Q: What does r2SCAN meta-GGA give for ordered ZnS₀.₂₅Se₀.₇₅ [No. 47]?
A: The density ρ is 6.069 g/cm3, the ⟨dNN⟩ is 2.594 angstrom, the a is 3.704 angstrom, the cell length b is 5.264 angstrom, the c is 7.445 angstrom and the mean distance d_avg of the 6 nearest atoms from the Zn site is 2.628 angstrom.

Task: estimate the r2SCAN+rVV10 result for Mo₃Se₂Te₄ [No. 156].
Answer: density ρ 7.164 g/cm3, ⟨dNN⟩ 2.658 angstrom, a 3.457 angstrom and mean distance d_avg of the 6 nearest atoms from the Mo site 2.658 angstrom

Q: What does r2SCAN meta-GGA give for ordered GaAs₀.₆₂₅Sb₀.₃₇₅ [No. 160]?
A: The density ρ is 5.384 g/cm3, the ⟨dNN⟩ is 2.494 angstrom, the a is 4.136 angstrom and the mean distance d_avg of the 4 nearest atoms from the Ga site is 2.534 angstrom.

Task: estimate the DFT (PBEsol) result for RhLaLi₂O₄ [No. 10].
Answer: density ρ 5.819 g/cm3, ⟨dNN⟩ 2.060 angstrom, a 5.234 angstrom, cell length b 3.352 angstrom, c 5.387 angstrom and lattice parameter β (conventional cell) 105.1 °

Task: estimate the r2SCAN meta-GGA result for GaNi₂Si [No. 194].
Answer: density ρ 7.368 g/cm3, ⟨dNN⟩ 2.351 angstrom, a 3.977 angstrom, c 7.083 angstrom and mean distance d_avg of the 8 nearest atoms from the Si site 2.528 angstrom

Task: estimate the DFT (PBEsol) result for Au2Na5Ag [P-4m2].
Answer: density ρ 5.938 g/cm3, ⟨dNN⟩ 2.991 angstrom, a 4.856 angstrom, c 7.314 angstrom, Ag–neighbour distance averaged over the 12 closest atoms 3.110 angstrom and Na–neighbour distance averaged over the 12 closest atoms 3.182 angstrom

Q: What does r2SCAN meta-GGA give for ThCdK₂Te₄ [No. 10]?
A: The density ρ is 5.289 g/cm3, the ⟨dNN⟩ is 3.188 angstrom, the a is 7.902 angstrom, the cell length b is 4.530 angstrom, the c is 8.655 angstrom and the lattice parameter β (conventional cell) is 109.0 °.

Q: What does DFT (PBEsol) give for Mg2BC2 [I4/mmm]?
A: The density ρ is 2.425 g/cm3, the ⟨dNN⟩ is 1.772 angstrom, the a is 3.234 angstrom, the c is 10.93 angstrom, the mean nearest-neighbour (NN) separation for carbon is 1.437 angstrom and the mean nearest-neighbour (NN) separation for boron is 1.437 angstrom.

Q: What does r2SCAN meta-GGA give for MnW₃Hf₂ [No. 166]?
A: The density ρ is 15.60 g/cm3, the ⟨dNN⟩ is 2.741 angstrom, the a is 5.317 angstrom, the c is 12.57 angstrom and the mean distance d_avg of the 6 nearest atoms from the W site is 2.638 angstrom.

Q: What does r2SCAN meta-GGA give for OsLuSi₃ [No. 107]?
A: The density ρ is 8.902 g/cm3, the ⟨dNN⟩ is 2.455 angstrom, the a is 4.113 angstrom, the c is 9.911 angstrom and the mean distance d_avg of the 17 nearest atoms from the Lu site is 3.199 angstrom.

Q: What does DFT (PBEsol) give for KDyTe2 [R-3m]?
A: The density ρ is 5.507 g/cm3, the ⟨dNN⟩ is 3.174 angstrom, the a is 4.412 angstrom, the c is 24.51 angstrom and the mean distance d_avg of the 6 nearest atoms from the Dy site is 3.073 angstrom.

Task: estimate the r2SCAN meta-GGA result for CaCdF4 [P4/mmm].
Answer: density ρ 4.778 g/cm3, ⟨dNN⟩ 2.343 angstrom, Ca–neighbour distance averaged over the 8 closest atoms 2.347 angstrom and Cd–neighbour distance averaged over the 8 closest atoms 2.342 angstrom

Task: estimate the DFT (PBEsol) result for CrAg5 [Cmmm].
Answer: density ρ 9.923 g/cm3, ⟨dNN⟩ 2.841 angstrom, a 4.056 angstrom, cell length b 12.10 angstrom, c 4.033 angstrom and mean distance d_avg of the 12 nearest atoms from the Ag site 2.859 angstrom

Task: estimate the HSE06 hybrid DFT result for ordered Hg₀.₂₅Zn₀.₇₅Se₀.₂₅Te₀.₅S₀.₂₅ [No. 6].
Answer: density ρ 6.000 g/cm3, ⟨dNN⟩ 2.495 angstrom, a 5.923 angstrom, cell length b 4.199 angstrom, c 8.490 angstrom and lattice parameter β (conventional cell) 90.33 °

Task: estimate the r2SCAN meta-GGA result for Rb3KSe2 [P-4m2].
Answer: density ρ 2.977 g/cm3, ⟨dNN⟩ 3.442 angstrom, a 5.635 angstrom, c 7.967 angstrom and mean distance d_avg of the 8 nearest atoms from the Se site 3.451 angstrom

Task: estimate the DFT (PBEsol) result for SrEuAu2P2 [Imm2].
Answer: density ρ 8.849 g/cm3, ⟨dNN⟩ 2.694 angstrom, a 4.262 angstrom, cell length b 16.56 angstrom, c 7.399 angstrom and mean distance d_avg of the 12 nearest atoms from the Eu site 3.210 angstrom

Q: What does rVV10 give for Ti2NbTe2 [I4/mmm]?
A: The density ρ is 6.494 g/cm3, the ⟨dNN⟩ is 2.881 angstrom, the a is 3.527 angstrom, the c is 18.24 angstrom and the mean distance d_avg of the 9 nearest atoms from the Ti site is 2.912 angstrom.

Task: estimate the r2SCAN meta-GGA result for RuTi₂ [No. 123].
Answer: density ρ 7.123 g/cm3, ⟨dNN⟩ 2.674 angstrom, a 3.068 angstrom, c 9.749 angstrom and mean distance d_avg of the 8 nearest atoms from the Ti site 2.745 angstrom

Q: What does r2SCAN meta-GGA give for ordered KAlSe₁.₅Te₀.₅ [No. 5]?
A: The density ρ is 3.358 g/cm3, the ⟨dNN⟩ is 2.629 angstrom, the a is 11.47 angstrom, the cell length b is 7.260 angstrom, the c is 7.439 angstrom and the lattice parameter β (conventional cell) is 127.6 °.

Task: estimate the r2SCAN meta-GGA result for PbGe₇ [No. 115].
Answer: density ρ 5.957 g/cm3, ⟨dNN⟩ 2.507 angstrom, a 4.116 angstrom, c 11.77 angstrom and mean distance d_avg of the 4 nearest atoms from the Pb site 2.673 angstrom

Q: What does HSE06 hybrid DFT give for ordered Mg₀.₂₅Cd₀.₇₅O [No. 215] (uniaxial strain ε = -0.75% along [110])?
A: The density ρ is 5.874 g/cm3, the ⟨dNN⟩ is 2.063 angstrom, the shortest bond length from O to its first coordination sphere is 1.985 angstrom, the longest O bond length in the first coordination shell is 2.194 angstrom and the strain averaged over the two transverse directions is 0.285 %.

Task: estimate the r2SCAN meta-GGA result for Ag2Si [P4/nmm].
Answer: density ρ 7.780 g/cm3, ⟨dNN⟩ 2.575 angstrom, a 3.999 angstrom, c 6.507 angstrom and average first-shell bond length around the Ag site 2.805 angstrom

Q: What does r2SCAN meta-GGA give for Ru₇Ti [No. 225]?
A: The density ρ is 11.40 g/cm3, the ⟨dNN⟩ is 2.689 angstrom, the a is 7.605 angstrom and the mean distance d_avg of the 12 nearest atoms from the Ru site is 2.689 angstrom.

Q: What does r2SCAN meta-GGA give for Mg₃Te₂Se [No. 71]?
A: The density ρ is 4.622 g/cm3, the ⟨dNN⟩ is 2.836 angstrom, the a is 4.089 angstrom, the cell length b is 5.804 angstrom, the c is 12.33 angstrom and the mean distance d_avg of the 6 nearest atoms from the Te site is 2.948 angstrom.

Task: estimate the DFT (PBEsol) result for TaNa₃Se₂Po₂ [No. 42].
Answer: density ρ 5.807 g/cm3, ⟨dNN⟩ 2.733 angstrom, a 10.27 angstrom, cell length b 11.51 angstrom, c 7.992 angstrom and average first-shell bond length around the Na site 3.215 angstrom

Q: What does HSE06 hybrid DFT give for SnSrK₂Te₄ [No. 121]?
A: The density ρ is 4.408 g/cm3, the ⟨dNN⟩ is 3.031 angstrom, the a is 8.618 angstrom, the c is 8.064 angstrom and the mean distance d_avg of the 14 nearest atoms from the K site is 3.953 angstrom.

In the lab, Cu2HgGeTe4 (I-42m) shows a density of 6.743 g/cm³ (tetragonal, calculated from X-ray cell) and a = 6.114, c = 11.928 Å (tetragonal).
Task: estimate the r2SCAN meta-GGA result for stannite Cu2HgGeTe4 [I-42m].
Answer: density ρ 6.591 g/cm3, ⟨dNN⟩ 2.613 angstrom, a 6.187 angstrom, c 11.99 angstrom and mean distance d_avg of the 4 nearest atoms from the Hg site 2.845 angstrom

Q: What does r2SCAN meta-GGA give for CoAsTe [No. 31]?
A: The density ρ is 7.873 g/cm3, the ⟨dNN⟩ is 2.420 angstrom, the a is 3.721 angstrom, the cell length b is 4.956 angstrom, the c is 5.980 angstrom and the mean distance d_avg of the 6 nearest atoms from the Co site is 2.458 angstrom.

Task: estimate the r2SCAN meta-GGA result for NiPtCa₂Ge₂ [No. 115].
Answer: density ρ 6.584 g/cm3, ⟨dNN⟩ 2.680 angstrom, a 4.246 angstrom, c 6.702 angstrom and mean distance d_avg of the 4 nearest atoms from the Pt site 2.507 angstrom

Task: estimate the r2SCAN meta-GGA result for Al₃Zr₅HfN₃ [No. 8].
Answer: density ρ 6.433 g/cm3, ⟨dNN⟩ 2.427 angstrom, a 5.577 angstrom, cell length b 9.658 angstrom, c 7.495 angstrom and lattice parameter β (conventional cell) 104.4 °

Q: What does DFT (PBEsol) give for Hf₂Si₃C₅ [No. 44]?
A: The density ρ is 7.480 g/cm3, the ⟨dNN⟩ is 1.936 angstrom, the a is 3.253 angstrom, the cell length b is 19.20 angstrom, the c is 3.564 angstrom and the mean distance d_avg of the 4 nearest atoms from the Hf site is 2.273 angstrom.

Q: What does HSE06 hybrid DFT give for SnCdZnMgSe₄ [No. 82]?
A: The density ρ is 4.575 g/cm3, the ⟨dNN⟩ is 2.584 angstrom, the a is 6.108 angstrom, the c is 12.39 angstrom and the mean distance d_avg of the 4 nearest atoms from the Sn site is 2.887 angstrom.